Task: estimate the r²SCAN+rVV10 result for a (001)-oriented surface of barium lanthanum telluride (BaLa2Te4) (#63) (top layer Te, then La, from the bulk band edges).
Answer: valence band maximum below the vacuum level 5.21 eV

Task: estimate the HSE result for Cu2MgS4Si (001) (#121) (top layer half a plane of Cu, then 2 S, from the bulk band edges).
Answer: valence band maximum below the vacuum level 5.63 eV

Q: What does HSE give for Mg4N12P6Se (110) (#217) (top layer half a plane of P, then 2 N, from the bulk band edges)?
A: The valence band maximum below the vacuum level is 7.58 eV.

Q: What does HSE give for Ba2O6SrTe (11-1) (#12) (top layer O, then 2 Ba, from the bulk band edges)?
A: The valence band maximum below the vacuum level is 5.20 eV.

Q: What does r²SCAN give for a (101)-oriented surface of copper ruthenium fluoride (CuRuF7) (#74) (top layer 2 F, then 2 F and 2 F, from the bulk band edges)?
A: The valence band maximum below the vacuum level is 8.72 eV.

Q: What does HSE give for a (010)-oriented surface of BaAl2O4 (barium aluminate) (#19) (top layer 2 Al, then 2 O, from the bulk band edges)?
A: The valence band maximum below the vacuum level is 7.36 eV.

Q: What does HSE give for double perovskite IrNaO6Pr2 (001) (top layer PrO, then PrO, from the bulk band edges) (remark: 4f levels left out)?
A: The valence band maximum below the vacuum level is 4.11 eV.

Task: estimate the r²SCAN+rVV10 result for the (10-10) surface of LiClO4·3H2O (P63mc) (ending in 2 O over ClOH2, from the bulk band edges).
Answer: valence band maximum below the vacuum level 8.20 eV

Q: What does HSE give for stannite copper manganese tin selenide (103) (top layer Cu, then Se and Sn, from the bulk band edges)?
A: The valence band maximum below the vacuum level is 5.56 eV.

Task: estimate the HSE result for a (110)-oriented surface of Ba2CaWO6 (barium calcium tungstate) (#87) (top layer O, then CaWO2, from the bulk band edges).
Answer: valence band maximum below the vacuum level 6.53 eV

Task: estimate the HSE result for Ag2SiTe3 (001) (#14) (top layer Ag, then Te, from the bulk band edges).
Answer: valence band maximum below the vacuum level 5.14 eV

Q: What does HSE give for the (101) surface of LiSr2NH2 (Pnma) (ending in SrH over H, from the bulk band edges)?
A: The valence band maximum below the vacuum level is 3.15 eV.

Q: What does HSE give for the (110) surface of Zn3BeS4 (I-42m) (ending in ZnBeS2 over S, from the bulk band edges)?
A: The valence band maximum below the vacuum level is 6.91 eV.

Q: What does r²SCAN give for a (010)-oriented surface of BaTiO3 (barium titanate) (#20) (top layer 2 O, then Ba2Ti2O2, from the bulk band edges)?
A: The valence band maximum below the vacuum level is 4.95 eV.

Task: estimate the HSE result for CdCu2S3SiTe (110) (#8) (top layer half a plane of Cd, then Te, from the bulk band edges).
Answer: valence band maximum below the vacuum level 5.05 eV

Task: estimate the HSE result for the (0001) surface of CdI2-type VI2 (P-3m1) (ending in I over V, from the bulk band edges).
Answer: valence band maximum below the vacuum level 6.22 eV

Q: What does r²SCAN give for a (100)-oriented surface of barium silver gold oxide (Ba4AgAuO6) (#63) (top layer O, then O and 2 Ba, from the bulk band edges)?
A: The valence band maximum below the vacuum level is 2.91 eV.

Task: estimate the r²SCAN result for the (01-11) surface of Na2ThF6 (P321) (ending in half a plane of F over F and F, from the bulk band edges).
Answer: valence band maximum below the vacuum level 9.60 eV

Task: estimate the HSE result for AlCu2GaS2Se2 (11-1) (#5) (top layer Cu, then Se, from the bulk band edges).
Answer: valence band maximum below the vacuum level 5.70 eV

Task: estimate the r²SCAN result for a (101)-oriented surface of scandium molybdenum oxide (Sc2MoO6) (#136) (top layer ScO, then O, from the bulk band edges).
Answer: valence band maximum below the vacuum level 7.08 eV

Task: estimate the r²SCAN result for a (312)-oriented surface of vanadium cobalt antimonide (V4Co5Sb5) (#82) (top layer CoSb, then V4Co3Sb4, from the bulk band edges).
Answer: valence band maximum below the vacuum level 4.80 eV

Q: What does r²SCAN+U+rVV10 give for the (100) surface of CoC2O4·2H2O (C2/c) (ending in H over O, from the bulk band edges)?
A: The valence band maximum below the vacuum level is 5.61 eV.

Q: What does r²SCAN+rVV10 give for the (001) surface of InAlCl4 (Pnma) (ending in 2 Cl over In, Al and Cl, from the bulk band edges)?
A: The valence band maximum below the vacuum level is 6.68 eV.

Q: What does HSE give for a (110)-oriented surface of Nd3Au3Bi4 intermetallic (#220) (top layer half a plane of Bi, then NdAu, from the bulk band edges) (remark: 4f levels left out)?
A: The valence band maximum below the vacuum level is 4.64 eV.

Task: estimate the r²SCAN+U+rVV10 result for a (100)-oriented surface of manganese indium fluoride (MnInF3) (#2) (top layer In, then F, from the bulk band edges).
Answer: valence band maximum below the vacuum level 4.89 eV

Q: What does r²SCAN+U give for Fe3O13P3Sr (100) (#11) (top layer O, then 2 O, from the bulk band edges)?
A: The valence band maximum below the vacuum level is 7.65 eV.

Task: estimate the r²SCAN result for BaO7Si2Zn2 (110) (#63) (top layer 2 O, then Si, from the bulk band edges).
Answer: valence band maximum below the vacuum level 7.11 eV

Q: What does r²SCAN give for a (001)-oriented surface of lanthanum niobium oxide (La3NbO7) (#63) (top layer La2O3, then 2 O, from the bulk band edges)?
A: The valence band maximum below the vacuum level is 4.27 eV.

Q: What does HSE give for Ba2Ga2O7Si (100) (#4) (top layer half a plane of Ba, then O, from the bulk band edges)?
A: The valence band maximum below the vacuum level is 3.61 eV.

Task: estimate the HSE result for a (011)-oriented surface of Mn3(PO4)2 (manganese(II) phosphate) (#14) (top layer half a plane of O, then Mn, half a plane of O and P, from the bulk band edges).
Answer: valence band maximum below the vacuum level 7.09 eV

Task: estimate the r²SCAN result for a (001)-oriented surface of lanthanum magnesium oxide (La2MgO4) (#139) (top layer O, then La, from the bulk band edges).
Answer: valence band maximum below the vacuum level 4.83 eV

Q: What does r²SCAN give for a (110)-oriented surface of PdSe2 (palladium diselenide) (#15) (top layer half a plane of Pd, then Se, from the bulk band edges)?
A: The valence band maximum below the vacuum level is 5.19 eV.